Q: What does GGA-PBEsol give for a neutral barium-on-strontium antisite defect in Ba2SrZn2Ga2 (space group #166) (28 atoms per supercell, pure elements as reference)?
A: The defect formation enthalpy ΔH_f is 0.27 eV.

Q: What does PBEsol+DMFT give for Cu substituting for Ni in Fe3NiN (space group Pm-3m) (1 in 8)?
A: The largest lasting magnetic moment of any d shell in the paramagnetic regime is 1.416 μB and the largest instantaneous d-shell moment m_inst is 2.192 μB.

Q: What does GAM give for AgNi2Pd2Sn (space group #44)?
A: The V/N is 16.0 Å3/atom.

Q: What does HSEsol+SOC give for an ordered LaGa0.5Al2.5(010) slab (space group #38) (d_slab = 13.2 Å) (remark: doubtful)?
A: The density of states N(E) averaged over approximately E_F ± 0.2 eV is 0.367 states/eV per atom.